Computed values

VCr₂FeMgLiO₈ in C2/m, monoclinic | r2SCAN | volume: 10 Å³/atom
KBaB6Se in C2221 | r2SCAN | calculated least direct gap: 0.57 eV
BeLa₂Li₄SiO₈ in P4̄2m, tetragonal, (101) facet | r2SCAN | ionization potential: 4.2 eV
Sn₆NiY₂ in Cmmm, orthorhombic, (151) facet, non-spin-polarized | r2SCAN | surface energy: 0.9 J/m2
Be₂ZnCdTe₄ in P2₁, monoclinic | r²SCAN+rVV10 | volume: 26 Å³/atom
W₃Ir₂O₁₂ in Cmm2, orthorhombic | r2SCAN | calculated band gap: 0.2 eV
GaIn₂N₃ in Cmc2₁, orthorhombic | r2SCAN | density: 6.74 g/cm³ | energy above competing phases: 13 meV/atom | cohesive energy: 3.94 eV/atom
Heusler GaTiNi₂ in Fm3̄m, cubic | r2SCAN | magnetic moment: 0.0 μB/atom
Cu₁₅Se₈ in P2₁, monoclinic | r2SCAN | magnetic moment: 0.0 μB/atom
Rh₄Pt₃Se₁₃ in P3, trigonal | r²SCAN+rVV10 | magnetic moment: 0.0 μB/atom
Ga₄NbZr in C2/m, monoclinic | r2SCAN | magnetic moment: 0.0 μB/atom
AgCu₄Er in F4̄3m, cubic | r2SCAN | formation energy: -0.3 eV/atom
Nb₂TeBr₃ in P1̄, triclinic | r²SCAN+D4 | bulk modulus: 29 GPa
NbO₅As in P2₁2₁2₁, orthorhombic | r2SCAN | magnetic moment: 0.0 μB/atom
TcW₃Si₈ in Cmcm, orthorhombic | r2SCAN | density: 9.10 g/cm³ | energy above competing phases: 31 meV/atom | cohesive energy: 5.96 eV/atom | states at Fermi level: 0.18 per eV per atom
Re₆Hf₂Y in Cmcm, orthorhombic, (001) facet | r2SCAN | surface energy: 2.9 J/m2
TaZr₃Ca₂₃RbO₃₂ in Cm, monoclinic | r²SCAN0 | volume: 14 Å³/atom
TlFeB₂O₆ in R3̄, rhombohedral | r²SCAN+U | shear modulus: 69 GPa | Young's modulus: 182 GPa
BeHgTe₂ in P4̄2c, tetragonal | r²SCAN+rVV10 | formation energy: -0.3 eV/atom
TaCu₃SeS₃ in R3m, rhombohedral | HSE06 | calculated band gap: 2.8 eV
KW5ReAsTe7 in P1 | r2SCAN | density: 9.03 g/cm³ | energy above competing phases: 89 meV/atom | cohesive energy: 4.64 eV/atom | states at Fermi level: 0.38 per eV per atom
Ca₃Li₄Si₂N₆ in C2/c, monoclinic | DD-r²SCANH | excess of the least direct gap over the band gap by DD-r2SCANH: 0.00 eV
SnGa₂Ir₂ in P4̄c2, tetragonal, (112) facet | r2SCAN | surface energy: 1.5 J/m2
Al₂Be₂O₅ in C222₁, orthorhombic | HSE06 | magnetic moment: 0.0 μB/atom